Relaxed structures from a DFT study of an O vacancy near the interface of nitrided SiO2 on Si(110)

They can include metastable forms and reference structures, such as a clean host or a free molecule. Learned potentials proposed many of the starting structures, and made any amorphous part.

A periodic cell (H4N8O67Si155, charge +2), relaxed in r2SCAN:
234
Lattice="10.8886 0 0 0 11.5491 0 -0.726 -0.4287 31.4864" pbc="T T T"
Si 1.31 7.799 0.516
Si 2.53 5.681 0.691
Si 7.753 1.799 0.875
Si 7.96 5.539 0.927
Si 6.666 7.513 0.908
Si 2.796 9.558 0.87
Si 6.539 11.365 0.916
Si 7.953 9.474 1.004
Si 1.24 11.374 0.972
Si 2.339 1.915 1.078
Si 1.079 3.892 1.093
Si 6.503 3.727 1.163
Si 10.771 7.629 2.589
Si 9.32 1.793 2.704
Si 3.829 5.729 2.733
Si 9.34 5.731 2.812
Si 5.3 7.553 2.838
Si 3.788 1.785 2.938
Si 10.594 3.77 2.927
Si 3.954 9.484 2.881
Si 9.347 9.506 2.882
Si 5.212 11.439 2.86
Si 10.72 11.424 2.868
Si 5.1 3.75 2.98
Si 1.13 7.593 4.639
Si 7.965 1.81 4.673
Si 2.481 5.676 4.679
Si 7.966 5.688 4.745
Si 2.506 9.493 4.74
Si 6.616 11.438 4.747
Si 1.141 3.732 4.783
Si 6.604 3.749 4.782
Si 6.604 7.583 4.782
Si 7.966 9.5 4.788
Si 1.145 11.422 4.809
Si 2.481 1.796 4.855
Si 9.309 1.805 6.633
Si 3.86 5.651 6.62
Si 10.671 7.579 6.611
Si 3.889 1.802 6.724
Si 5.243 3.735 6.703
Si 10.669 3.729 6.69
Si 9.316 5.654 6.674
Si 5.221 7.575 6.679
Si 3.867 9.499 6.668
Si 9.307 9.495 6.712
Si 5.241 11.419 6.678
Si 10.657 11.418 6.705
Si 2.511 1.791 8.628
Si 7.948 1.791 8.574
Si 1.15 3.714 8.595
Si 6.596 3.723 8.624
Si 2.504 5.641 8.556
Si 7.955 5.648 8.605
Si 1.145 7.566 8.553
Si 6.582 7.562 8.604
Si 2.5 9.494 8.587
Si 7.945 9.483 8.63
Si 1.145 11.418 8.613
Si 6.592 11.41 8.616
Si -0.217 -0.144 10.531
Si 3.873 1.78 10.542
Si 9.315 1.781 10.502
Si -0.213 3.707 10.507
Si 5.224 3.711 10.541
Si 3.856 5.631 10.491
Si 9.317 5.635 10.532
Si -0.207 7.558 10.506
Si 5.209 7.556 10.513
Si 3.856 9.482 10.515
Si 5.223 11.4 10.547
Si 9.315 9.478 10.55
Si 7.94 1.763 12.422
Si 1.145 3.693 12.425
Si 2.508 5.625 12.424
Si 1.145 7.553 12.447
Si 6.572 7.554 12.429
Si 2.511 9.478 12.449
Si 1.146 -0.153 12.453
Si 6.59 -0.156 12.48
Si 2.513 1.765 12.456
Si 6.593 3.692 12.46
Si 7.934 5.638 12.452
Si 7.94 9.462 12.472
Si -0.258 -0.188 14.342
Si -0.303 3.683 14.276
Si 3.914 5.618 14.322
Si 3.876 1.734 14.385
Si 9.271 1.732 14.356
Si 5.228 3.673 14.39
Si 9.289 5.631 14.382
Si -0.221 7.55 14.384
Si 5.249 7.567 14.371
Si 3.902 9.497 14.358
Si 9.287 9.458 14.408
Si 5.282 -0.163 14.458
Si 2.282 1.713 16.126
Si 1.068 3.694 16.134
Si 2.477 5.563 16.159
Si 1.267 7.562 16.223
Si 7.961 1.733 16.327
Si 6.63 3.66 16.306
Si 7.927 5.627 16.324
Si 6.672 7.596 16.261
Si 2.554 9.508 16.27
Si 1.012 11.305 16.304
Si 8.064 9.487 16.439
Si 6.594 -0.202 16.478
Si 3.611 1.665 17.972
Si 5.028 3.553 17.993
Si 3.881 5.585 18
Si -0.172 3.744 18.084
Si 9.45 5.692 18.089
Si 5.227 7.469 18.051
Si 9.336 1.831 18.229
Si 0.012 7.496 18.16
Si 5.031 -0.171 18.327
Si -0.231 -0.106 18.344
Si 3.792 9.3 18.275
Si 9.467 9.35 18.403
O 0.928 3.947 19.321
H 8.458 1.924 19.438
O 3.198 5.792 19.486
O 5.916 7.228 19.534
O 2.766 8.88 19.506
O 0.859 0.204 19.562
N 3.129 1.744 19.722
O 5.527 3.193 19.735
O 9.067 5.906 19.717
N 0.651 7.102 19.794
O 8.573 8.957 19.757
O 5.525 0.439 19.892
Si 4.693 1.748 20.359
Si 1.768 1.085 20.556
Si 1.829 8.082 20.579
Si 10.287 6.327 20.742
Si 1.028 3.86 20.934
Si 3.36 5.657 21.084
Si 5.909 6.996 21.12
O 0.915 2.274 21.291
Si 5.727 3.815 21.34
Si 8.5 8.386 21.275
O 1.13 9.289 21.432
O 2.497 4.35 21.482
N 5.104 5.407 21.455
N -0.207 4.874 21.604
O 7.419 7.214 21.57
O 2.362 0.107 21.71
N 2.772 7.14 21.749
O 9.822 7.555 21.721
O 7.236 3.518 21.838
O 4.913 2.417 21.856
O 5.133 8.179 21.91
O 8.178 9.719 22.142
O 8.215 0.918 22.292
Si 1.841 10.315 22.458
Si 7.953 2.433 22.84
Si 3.793 8.087 22.821
O 3.141 9.551 23.058
Si 8.099 11.01 23.055
Si 10.087 4.545 23.188
O 9.335 3.076 23.307
O 0.799 10.753 23.588
O 8.968 5.598 23.674
O 6.554 11.116 23.711
O 6.782 2.182 24.051
O 0.549 4.533 24.069
Si 5.871 0.893 24.225
O 4.221 7.537 24.279
O 9.141 10.876 24.253
O 6.776 6.883 24.521
Si -0.225 10.736 24.823
O 4.492 0.797 24.97
Si 8.214 6.254 24.965
Si 5.359 6.985 25.308
O 0.885 6.876 25.372
Si 0.992 5.243 25.453
O 9.146 7.461 25.491
O 0.034 0.503 25.716
O 4.901 5.515 25.737
O -0.024 9.383 25.684
O 2.454 4.671 25.84
H 7.975 5.228 25.985
Si -0.277 7.82 26.061
O 4.963 10.169 26.268
Si 4.116 -0.039 26.402
O -0.197 4.837 26.474
Si 3.872 4.702 26.657
O 5.553 7.787 26.707
O 2.583 11.139 26.718
O 4.668 3.29 26.85
Si -0.468 0.866 27.217
O 8.944 0.19 27.333
O -0.492 2.447 27.441
Si 5.612 9.225 27.43
O 4.77 0.84 27.557
O 7.127 9.746 27.618
O -0.284 7.569 27.655
Si -0.182 3.981 27.838
O 3.601 5.339 28.118
Si 4.864 2.341 28.158
Si 1.853 10.787 28.167
O 0.575 0.205 28.272
Si 8.2 10.71 28.348
O 1.472 9.241 28.388
O 1.288 4.159 28.46
O 4.769 9.281 28.827
O 9.617 4.592 28.859
Si 0.667 7.915 28.925
O 6.224 2.342 29.012
O 9.34 9.771 28.99
O 3.63 2.729 29.091
Si 2.311 5.238 29.12
O 1.723 6.729 29.154
O 2.94 11.105 29.332
O 7.445 0.042 29.462
O 8.633 2.42 29.771
Si 7.288 1.568 30.005
Si 3.972 10.047 30.046
Si 9.14 3.883 30.239
H 2.708 1.015 30.527
N -0.13 8.042 30.456
Si 9.658 9.369 30.527
Si 3.416 3.141 30.648
N 2.628 4.688 30.706
O 8.061 4.818 30.992
O 3.091 9.089 31.014
O 4.968 10.914 30.963
N 2.609 1.769 31.199
O -0.485 3.576 31.168
H 5.056 7.117 31.191
O 8.259 8.973 31.204
O -0.566 10.684 31.217
O 4.866 3.391 31.287

A periodic cell (H4N8O67Si155, charge +2), relaxed in r2SCAN:
234
Lattice="10.8886 0 0 0 11.5491 0 -0.726 -0.4287 31.4864" pbc="T T T"
Si 1.335 7.788 0.486
Si 2.535 5.64 0.64
Si 7.757 1.784 0.828
Si 2.824 9.55 0.829
Si 7.957 5.527 0.905
Si 6.663 7.507 0.897
Si 6.535 11.361 0.874
Si 2.352 1.89 1.047
Si 7.955 9.464 0.988
Si 1.24 11.354 0.954
Si 6.499 3.706 1.115
Si 1.068 3.86 1.058
Si 10.787 7.622 2.567
Si 9.314 1.787 2.673
Si 3.822 5.715 2.705
Si 9.349 5.725 2.789
Si 5.299 7.54 2.824
Si 5.229 11.431 2.843
Si 3.793 1.783 2.924
Si 10.608 3.752 2.915
Si 3.96 9.488 2.862
Si 9.349 9.504 2.873
Si 10.729 11.416 2.86
Si 5.111 3.742 2.952
Si 1.135 7.597 4.622
Si 7.983 1.805 4.663
Si 2.495 5.669 4.666
Si 7.986 5.68 4.73
Si 2.521 9.489 4.727
Si 6.621 11.444 4.741
Si 1.146 3.734 4.776
Si 6.612 3.751 4.756
Si 6.61 7.584 4.769
Si 7.979 9.496 4.783
Si 1.152 11.426 4.804
Si 2.497 1.792 4.855
Si 9.321 1.812 6.63
Si 3.869 5.662 6.612
Si 10.693 7.579 6.607
Si 3.898 1.812 6.736
Si 5.261 3.736 6.689
Si 10.69 3.727 6.698
Si 9.327 5.664 6.671
Si 5.243 7.573 6.677
Si 3.878 9.509 6.664
Si 9.319 9.506 6.714
Si 5.259 11.421 6.685
Si 10.681 11.419 6.714
Si 1.163 -0.116 8.63
Si 7.973 1.795 8.582
Si 1.167 3.729 8.61
Si 6.609 3.737 8.611
Si 2.53 5.647 8.563
Si 7.98 5.652 8.612
Si 1.158 7.584 8.559
Si 6.599 7.579 8.61
Si 2.531 9.498 8.599
Si 7.971 9.49 8.643
Si 6.603 11.428 8.632
Si 2.54 1.795 8.663
Si 9.334 1.8 10.518
Si -0.182 3.714 10.535
Si 5.255 3.72 10.538
Si 3.879 5.655 10.502
Si 9.338 5.655 10.547
Si -0.18 7.572 10.522
Si 5.25 7.569 10.538
Si 3.88 9.503 10.537
Si -0.184 -0.133 10.561
Si 5.257 -0.138 10.587
Si 3.892 1.801 10.597
Si 9.332 9.504 10.571
Si 2.535 5.642 12.439
Si 1.17 -0.123 12.493
Si 6.61 -0.127 12.536
Si 2.548 1.777 12.544
Si 7.975 1.777 12.451
Si 1.172 3.714 12.458
Si 6.617 3.717 12.451
Si 7.979 5.644 12.482
Si 1.167 7.581 12.466
Si 6.615 7.582 12.461
Si 2.543 9.497 12.478
Si 7.988 9.491 12.515
Si -0.238 3.687 14.34
Si 3.933 5.646 14.336
Si -0.185 -0.133 14.419
Si 9.298 1.766 14.394
Si 5.246 3.684 14.36
Si 9.329 5.649 14.424
Si -0.184 7.57 14.415
Si 5.281 7.585 14.395
Si 3.929 9.531 14.394
Si 5.316 -0.138 14.538
Si 3.891 1.765 14.507
Si 9.345 9.512 14.452
Si 1.141 3.701 16.205
Si 2.516 5.593 16.188
Si 1.296 7.597 16.249
Si 6.594 3.674 16.259
Si 7.93 5.614 16.334
Si 6.703 7.623 16.278
Si 2.572 9.553 16.297
Si 1.098 -0.14 16.393
Si 2.477 1.775 16.431
Si 7.973 1.764 16.355
Si 8.099 9.505 16.459
Si 6.615 -0.173 16.574
Si 3.926 5.63 18.016
Si -0.14 3.747 18.134
Si 9.433 5.683 18.116
Si 5.241 7.552 18.061
Si 5.25 3.705 18.161
Si 0.023 7.469 18.174
Si 9.34 1.853 18.259
Si 3.8 9.379 18.297
Si -0.221 -0.088 18.396
Si 3.782 1.782 18.411
Si 9.503 9.357 18.412
Si 5.122 -0.128 18.529
O 0.963 3.942 19.352
O 6.324 4.042 19.383
H 8.46 1.918 19.461
O 3.203 5.798 19.477
O 5.926 7.475 19.542
O 2.754 8.856 19.463
O 0.773 0.229 19.665
O 9.049 5.917 19.721
O 8.614 8.958 19.737
N 0.649 7.064 19.786
O 5.621 0.316 20.087
N 3.21 1.412 20.057
Si 1.836 8.054 20.563
Si 1.686 1.04 20.728
Si 10.272 6.314 20.762
Si 1.043 3.894 20.985
Si 6 4.065 20.986
Si 4.651 1.246 21.107
Si 3.43 5.674 21.087
Si 5.887 7.163 21.13
O 4.987 2.841 21.219
O 0.889 2.322 21.346
Si 8.548 8.454 21.291
N 5.171 5.566 21.392
O 1.089 9.256 21.361
O 2.506 4.406 21.5
N -0.245 4.859 21.613
O 7.4 7.359 21.584
O 7.367 3.627 21.745
N 2.785 7.152 21.729
O 9.832 7.555 21.714
O 5.082 8.326 21.928
O 2.051 0.098 21.983
O 8.372 9.809 22.116
O 8.265 0.95 22.288
Si 1.631 10.203 22.551
Si 7.81 2.446 22.801
Si 3.748 8.123 22.832
Si 7.989 11.058 23.045
O 2.974 9.51 23.134
Si 9.993 4.508 23.193
Si 5.402 0.788 23.432
O 9.17 3.103 23.417
O 6.402 11.04 23.414
O 8.972 5.674 23.645
O 0.474 10.417 23.616
O 6.441 2.084 23.666
O 0.477 4.5 24.063
O 4.185 7.554 24.277
O 8.886 10.889 24.38
O 6.73 6.872 24.476
O 4.314 0.606 24.651
Si 8.131 6.181 24.94
Si -0.48 10.653 24.879
Si 5.332 6.993 25.28
Si 0.913 5.254 25.419
O 0.75 6.886 25.352
O -0.036 0.447 25.672
O 4.856 5.529 25.704
O 9.002 7.327 25.668
O 2.388 4.733 25.829
H 7.837 5.058 25.837
O -0.296 9.358 25.843
Si 4.101 -0.086 26.122
Si -0.412 7.764 26.128
O 4.979 10.126 26.178
O -0.245 4.822 26.47
Si 3.825 4.722 26.609
O 2.591 11.025 26.592
O 5.56 7.763 26.696
O 4.599 3.31 26.791
Si -0.453 0.842 27.186
O 4.674 0.837 27.312
O 8.953 0.206 27.384
Si 5.615 9.23 27.358
O -0.455 2.421 27.452
O 7.131 9.736 27.593
O -0.278 7.477 27.717
Si -0.187 3.965 27.82
Si 4.795 2.272 28.013
Si 1.897 10.748 28.049
O 3.591 5.342 28.094
O 0.622 0.169 28.202
Si 8.2 10.685 28.327
O 1.494 9.21 28.364
O 1.275 4.176 28.458
O 4.794 9.278 28.788
O 6.144 2.213 28.909
O 9.624 4.572 28.864
Si 0.699 7.899 28.924
O 3.608 2.663 29.029
O 9.334 9.737 28.982
Si 2.32 5.234 29.098
O 1.759 6.73 29.237
O 2.959 11.096 29.249
O 7.453 -0.017 29.487
O 8.539 2.434 29.72
Si 7.227 1.528 29.921
Si 3.983 10.052 29.973
Si 9.108 3.857 30.211
H 2.656 0.984 30.471
N -0.107 8.045 30.464
Si 9.662 9.353 30.51
Si 3.426 3.087 30.576
N 2.646 4.64 30.681
O 4.961 10.911 30.936
O 8.067 4.827 30.984
O 3.106 9.109 30.982
N 2.618 1.724 31.168
O 4.876 3.333 31.236
O -0.552 3.48 31.175
H 5.046 7.106 31.187
O 8.278 8.937 31.216
O -0.58 10.671 31.222

A periodic cell (H4N8O67Si155, charge +1, net moment 1 μB), relaxed in r2SCAN:
234
Lattice="10.8886 0 0 0 11.5491 0 -0.726 -0.4287 31.4864" pbc="T T T"
Si 1.317 7.78 0.507
Si 2.545 5.664 0.677
Si 7.756 1.783 0.873
Si 7.958 5.526 0.93
Si 6.665 7.501 0.914
Si 2.796 9.541 0.878
Si 6.546 11.349 0.924
Si 7.958 9.456 1.012
Si 1.24 11.358 0.964
Si 2.34 1.902 1.061
Si 1.085 3.884 1.085
Si 6.506 3.709 1.165
Si 10.776 7.618 2.586
Si 9.321 1.785 2.701
Si 3.831 5.719 2.729
Si 9.344 5.722 2.81
Si 5.298 7.546 2.841
Si 3.785 1.776 2.931
Si 10.601 3.761 2.923
Si 3.951 9.477 2.89
Si 9.352 9.496 2.886
Si 5.213 11.43 2.863
Si 10.723 11.418 2.865
Si 5.099 3.741 2.978
Si 1.129 7.588 4.638
Si 7.967 1.807 4.67
Si 2.482 5.672 4.676
Si 7.967 5.683 4.742
Si 2.504 9.489 4.746
Si 6.616 11.435 4.749
Si 1.142 3.728 4.781
Si 6.603 3.745 4.779
Si 6.605 7.579 4.781
Si 7.967 9.497 4.789
Si 1.145 11.419 4.808
Si 2.482 1.793 4.851
Si 9.307 1.806 6.632
Si 3.86 5.652 6.618
Si 10.67 7.58 6.611
Si 3.888 1.803 6.721
Si 5.243 3.737 6.7
Si 10.669 3.73 6.689
Si 9.315 5.655 6.673
Si 5.221 7.576 6.677
Si 3.867 9.501 6.671
Si 9.306 9.496 6.714
Si 5.241 11.421 6.679
Si 10.656 11.42 6.704
Si 2.51 1.797 8.624
Si 7.946 1.798 8.573
Si 1.148 3.721 8.595
Si 6.594 3.729 8.621
Si 2.503 5.647 8.554
Si 7.954 5.654 8.604
Si 1.142 7.572 8.555
Si 6.581 7.568 8.603
Si 2.498 9.5 8.589
Si 7.944 9.489 8.632
Si 1.143 11.425 8.611
Si 6.59 11.416 8.618
Si -0.219 -0.133 10.53
Si 5.222 -0.138 10.55
Si 3.87 1.791 10.538
Si 9.312 1.792 10.502
Si -0.214 3.718 10.507
Si 5.222 3.723 10.536
Si 3.852 5.642 10.489
Si 9.314 5.647 10.532
Si -0.208 7.57 10.508
Si 5.206 7.567 10.51
Si 3.853 9.493 10.516
Si 9.312 9.489 10.553
Si 7.936 1.779 12.421
Si 1.141 3.709 12.426
Si 2.504 5.641 12.422
Si 6.567 7.57 12.425
Si 2.509 9.494 12.45
Si 1.142 -0.138 12.45
Si 6.586 -0.14 12.484
Si 2.511 1.781 12.452
Si 6.589 3.709 12.455
Si 7.931 5.654 12.452
Si 1.141 7.569 12.451
Si 7.937 9.478 12.476
Si -0.265 -0.169 14.338
Si -0.308 3.706 14.277
Si 3.91 5.638 14.318
Si 3.872 1.754 14.38
Si 9.266 1.752 14.356
Si 5.226 3.694 14.382
Si 9.285 5.654 14.383
Si -0.223 7.571 14.391
Si 5.245 7.588 14.364
Si 3.897 9.518 14.36
Si 9.28 9.478 14.415
Si 5.279 -0.143 14.464
Si 2.27 1.737 16.111
Si 1.063 3.72 16.134
Si 2.475 5.589 16.156
Si 1.262 7.585 16.233
Si 1.003 -0.221 16.297
Si 7.954 1.759 16.325
Si 6.627 3.688 16.293
Si 7.925 5.654 16.326
Si 6.668 7.625 16.251
Si 2.548 9.533 16.27
Si 6.588 -0.178 16.488
Si 8.062 9.51 16.451
Si 3.602 1.699 17.947
Si 5.032 3.58 17.983
Si 3.886 5.615 17.991
Si 5.221 7.508 18.04
Si -0.179 3.769 18.087
Si 9.45 5.72 18.095
Si 9.326 1.857 18.228
Si 0.017 7.519 18.181
Si -0.244 -0.08 18.339
Si 5.018 -0.127 18.337
Si 3.783 9.336 18.28
Si 9.467 9.37 18.425
O 0.914 3.982 19.32
H 8.445 1.945 19.431
O 0.849 0.238 19.543
O 3.193 5.824 19.467
O 5.945 7.282 19.502
O 2.742 8.91 19.492
N 3.106 1.786 19.677
O 5.545 3.229 19.673
O 9.07 5.929 19.716
N 0.648 7.126 19.814
O 8.595 8.984 19.782
O 5.495 0.506 19.882
Si 4.657 1.818 20.355
Si 1.763 1.118 20.537
Si 1.827 8.116 20.597
Si 10.279 6.34 20.763
Si 1.017 3.893 20.94
Si 3.367 5.697 21.069
Si 5.928 7.034 21.09
O 0.919 2.304 21.281
Si 5.735 3.869 21.3
Si 8.509 8.415 21.311
N 5.117 5.462 21.406
O 2.478 4.411 21.471
O 7.437 7.217 21.548
O 1.144 9.324 21.454
N -0.234 4.877 21.611
O 2.372 0.136 21.671
N 2.797 7.181 21.74
O 9.831 7.57 21.74
O 4.777 2.6 21.785
O 7.218 3.48 21.785
O 5.16 8.218 21.877
O 8.178 9.713 22.187
O 8.217 0.869 22.333
Si 1.887 10.356 22.462
Si 3.835 8.125 22.808
Si 7.853 2.377 22.871
O 3.197 9.591 23.027
Si 10.033 4.503 23.188
Si 8.08 10.987 23.158
O 9.246 3.07 23.304
O 0.905 10.793 23.636
O 8.968 5.607 23.684
Si 5.628 0.786 23.846
O 6.634 11.034 23.908
O 6.662 2.108 23.971
O 0.508 4.463 24.061
O 9.237 10.811 24.25
O 4.253 7.564 24.264
O 6.783 6.879 24.542
Si -0.157 10.716 24.838
O 4.45 0.714 24.974
Si 8.224 6.256 24.98
Si 5.359 6.979 25.313
Si 0.976 5.177 25.432
O 0.889 6.811 25.354
O 9.166 7.461 25.503
O 4.856 5.509 25.7
O 0.065 9.343 25.677
O 0.066 0.471 25.761
O 2.433 4.599 25.83
H 7.992 5.237 26.008
Si -0.24 7.792 26.047
O 4.898 10.089 26.322
Si 4.134 -0.058 26.371
O -0.206 4.792 26.472
Si 3.862 4.666 26.63
O 5.558 7.732 26.74
O 4.68 3.277 26.848
O 2.59 11.139 26.75
Si -0.455 0.829 27.248
O 8.955 0.159 27.36
O -0.488 2.411 27.483
Si 5.596 9.182 27.453
O 4.774 0.795 27.575
O -0.238 7.536 27.646
O 7.11 9.713 27.645
Si -0.191 3.953 27.842
Si 4.875 2.3 28.132
O 3.583 5.32 28.088
Si 1.874 10.777 28.178
O 0.579 0.174 28.32
Si 8.191 10.678 28.348
O 1.492 9.227 28.414
O 1.269 4.152 28.482
O 9.598 4.572 28.854
Si 0.69 7.899 28.924
O 4.784 9.221 28.879
O 6.231 2.322 29.009
O 9.328 9.73 28.993
O 3.65 2.712 29.082
Si 2.316 5.222 29.111
O 1.746 6.718 29.19
O 2.947 11.079 29.368
O 7.458 0.013 29.483
O 8.636 2.399 29.803
Si 7.286 1.543 29.996
Si 3.982 10.018 30.061
Si 9.132 3.872 30.238
H 2.725 0.991 30.526
N -0.123 8.019 30.456
Si 9.659 9.34 30.524
Si 3.431 3.12 30.631
N 2.645 4.668 30.7
O 8.053 4.81 30.994
O 3.109 9.065 31.048
O 4.972 10.896 30.982
N 2.621 1.752 31.192
O -0.489 3.593 31.173
H 5.058 7.104 31.197
O 8.27 8.937 31.221
O -0.573 10.657 31.222
O 4.875 3.372 31.29

A periodic cell (H4N8O67Si155, charge +1, net moment 1 μB), relaxed in r2SCAN:
234
Lattice="10.8886 0 0 0 11.5491 0 -0.726 -0.4287 31.4864" pbc="T T T"
Si 1.335 7.785 0.499
Si 2.529 5.639 0.649
Si 7.752 1.784 0.833
Si 2.822 9.549 0.837
Si 7.959 5.525 0.916
Si 6.667 7.503 0.904
Si 6.534 11.355 0.882
Si 7.956 9.464 0.996
Si 1.246 11.354 0.96
Si 2.356 1.89 1.055
Si 6.499 3.705 1.121
Si 1.071 3.853 1.065
Si 10.785 7.622 2.577
Si 9.318 1.785 2.677
Si 3.821 5.713 2.711
Si 9.35 5.721 2.799
Si 5.299 7.54 2.83
Si 5.229 11.431 2.848
Si 3.797 1.778 2.93
Si 10.607 3.754 2.92
Si 3.963 9.484 2.865
Si 9.352 9.502 2.877
Si 10.73 11.418 2.862
Si 5.108 3.743 2.954
Si 1.137 7.595 4.632
Si 7.982 1.806 4.663
Si 2.493 5.672 4.672
Si 7.984 5.682 4.739
Si 2.521 9.491 4.731
Si 6.626 11.44 4.744
Si 1.148 3.731 4.782
Si 6.613 3.748 4.76
Si 6.612 7.58 4.774
Si 7.979 9.496 4.788
Si 1.154 11.423 4.807
Si 2.497 1.793 4.858
Si 9.322 1.811 6.632
Si 3.871 5.659 6.617
Si 10.691 7.582 6.614
Si 3.9 1.81 6.738
Si 5.261 3.737 6.691
Si 10.69 3.73 6.701
Si 9.33 5.661 6.676
Si 5.241 7.577 6.681
Si 3.88 9.507 6.667
Si 9.319 9.503 6.718
Si 5.26 11.423 6.686
Si 10.679 11.421 6.715
Si 1.164 -0.117 8.631
Si 7.971 1.798 8.582
Si 1.169 3.727 8.612
Si 6.611 3.735 8.614
Si 2.529 5.65 8.565
Si 7.978 5.654 8.615
Si 1.161 7.581 8.562
Si 6.6 7.576 8.613
Si 2.528 9.501 8.6
Si 7.968 9.493 8.645
Si 6.604 11.426 8.633
Si 2.539 1.797 8.663
Si 9.334 1.798 10.517
Si -0.184 3.717 10.534
Si 5.252 3.723 10.537
Si 3.88 5.653 10.503
Si 9.339 5.653 10.548
Si -0.183 7.575 10.522
Si 5.247 7.572 10.537
Si 3.88 9.502 10.537
Si -0.187 -0.129 10.559
Si 5.254 -0.134 10.585
Si 3.892 1.799 10.597
Si 9.333 9.503 10.571
Si 7.972 1.78 12.448
Si 2.532 5.645 12.438
Si 1.17 -0.124 12.491
Si 6.609 -0.128 12.533
Si 2.546 1.78 12.541
Si 1.172 3.712 12.458
Si 6.617 3.715 12.45
Si 7.975 5.647 12.481
Si 1.166 7.58 12.466
Si 6.613 7.581 12.459
Si 2.541 9.5 12.476
Si 7.984 9.495 12.512
Si -0.242 3.69 14.336
Si 3.932 5.644 14.334
Si -0.189 -0.131 14.414
Si 9.297 1.764 14.39
Si 5.243 3.688 14.357
Si 9.329 5.646 14.421
Si -0.19 7.573 14.412
Si 5.276 7.588 14.391
Si 3.926 9.529 14.392
Si 9.343 9.51 14.448
Si 5.312 -0.136 14.534
Si 3.892 1.763 14.504
Si 1.14 3.701 16.2
Si 2.511 5.598 16.183
Si 1.293 7.595 16.244
Si 7.967 1.766 16.348
Si 6.592 3.673 16.257
Si 7.925 5.617 16.33
Si 6.7 7.62 16.273
Si 2.567 9.555 16.295
Si 1.096 -0.142 16.388
Si 2.47 1.779 16.423
Si 8.093 9.507 16.455
Si 6.615 -0.176 16.57
Si 3.927 5.628 18.008
Si -0.146 3.752 18.125
Si 9.432 5.683 18.109
Si 5.234 7.551 18.053
Si 9.339 1.854 18.25
Si 5.237 3.703 18.154
Si 0.015 7.474 18.166
Si 3.802 9.375 18.292
Si -0.228 -0.084 18.388
Si 3.782 1.772 18.4
Si 9.501 9.359 18.405
Si 5.114 -0.127 18.519
O 0.959 3.939 19.347
O 6.315 4.031 19.381
H 8.46 1.926 19.452
O 3.2 5.805 19.473
O 5.927 7.466 19.535
O 2.751 8.865 19.465
O 0.765 0.23 19.664
O 9.045 5.921 19.718
O 8.61 8.966 19.736
N 0.646 7.064 19.781
O 5.614 0.31 20.087
N 3.203 1.414 20.056
Si 1.832 8.055 20.555
Si 1.68 1.042 20.721
Si 10.269 6.316 20.754
Si 1.039 3.894 20.977
Si 5.992 4.061 20.981
Si 4.643 1.242 21.098
Si 3.426 5.675 21.078
Si 5.886 7.158 21.119
O 4.982 2.836 21.228
O 0.884 2.324 21.347
Si 8.545 8.453 21.284
N 5.167 5.564 21.39
O 1.083 9.253 21.362
O 2.501 4.409 21.495
N -0.247 4.861 21.61
O 7.396 7.358 21.582
O 7.36 3.627 21.744
N 2.781 7.154 21.725
O 9.828 7.554 21.711
O 5.083 8.322 21.922
O 2.038 0.102 21.983
O 8.368 9.804 22.12
O 8.262 0.947 22.287
Si 1.629 10.203 22.545
Si 7.804 2.445 22.796
Si 3.746 8.124 22.821
Si 7.986 11.055 23.042
O 2.977 9.514 23.123
Si 9.988 4.508 23.185
Si 5.396 0.784 23.425
O 9.165 3.102 23.412
O 6.399 11.037 23.414
O 8.963 5.671 23.64
O 0.479 10.406 23.623
O 6.437 2.08 23.665
O 0.466 4.501 24.066
O 4.182 7.56 24.271
O 8.886 10.891 24.377
O 6.724 6.869 24.476
O 4.312 0.601 24.651
Si 8.124 6.176 24.935
Si -0.481 10.648 24.878
Si 5.324 6.995 25.277
Si 0.905 5.249 25.424
O 0.745 6.882 25.362
O -0.035 0.442 25.672
O 4.843 5.534 25.702
O 8.997 7.319 25.667
O 2.381 4.726 25.831
H 7.83 5.052 25.831
O -0.307 9.353 25.844
Si 4.099 -0.088 26.123
Si -0.421 7.761 26.134
O 4.989 10.133 26.185
O -0.25 4.816 26.477
Si 3.818 4.723 26.612
O 2.592 11.01 26.59
O 5.553 7.764 26.693
O 4.601 3.316 26.795
Si -0.453 0.835 27.187
O 4.658 0.843 27.311
O 8.954 0.196 27.384
Si 5.617 9.228 27.364
O -0.458 2.414 27.452
O 7.137 9.724 27.598
O -0.293 7.478 27.723
Si -0.188 3.957 27.826
Si 4.791 2.274 28.017
O 3.584 5.343 28.096
Si 1.898 10.737 28.05
O 0.626 0.164 28.199
Si 8.202 10.679 28.333
O 1.488 9.201 28.361
O 1.276 4.165 28.457
O 4.797 9.273 28.791
O 6.142 2.205 28.908
O 9.626 4.564 28.872
Si 0.689 7.895 28.931
O 3.607 2.669 29.033
O 9.339 9.737 28.989
Si 2.315 5.227 29.104
O 1.746 6.721 29.228
O 2.961 11.086 29.247
O 7.449 -0.02 29.484
O 8.534 2.43 29.718
Si 7.223 1.524 29.93
Si 3.983 10.044 29.98
Si 9.11 3.847 30.221
H 2.674 0.978 30.484
N -0.108 8.043 30.47
Si 9.665 9.354 30.52
Si 3.428 3.089 30.584
N 2.642 4.639 30.685
O 4.96 10.906 30.939
O 8.072 4.82 30.994
O 3.102 9.101 30.982
N 2.627 1.722 31.175
O 4.88 3.341 31.235
O -0.548 3.462 31.176
H 5.053 7.106 31.192
O 8.277 8.94 31.218
O -0.576 10.674 31.224
